At the LAK on r2SCAN geometries level, a Ga atom (bonded to 5 O; 3.85 Å from the defect) at an O vacancy holding two H (charge +2; as one H on metal and a hydroxyl; the missing O was bonded to 2 In, 1 Ga and 1 Zn; nearest metals Ga at 2.0 Å, In at 2.2 Å, Zn at 2.5 Å, In at 2.5 Å and Zn at 3.2 Å) in amorphous InGaZnO4 (remark: such values missed their lab check; a learned potential made the glass) shows a ⁷¹Ga QCC (C_Q) of -15.7 MHz.

According to HSE06 on r2SCAN geometries, a Ga atom (bonded to 5 O at 1.84 to 2.24 Å) in amorphous Ga2O3 (defect-free, quenched sample 2) (remark: such values missed their lab check; a learned potential made the glass) has a ⁷¹Ga QCC (C_Q) of 25.3 MHz.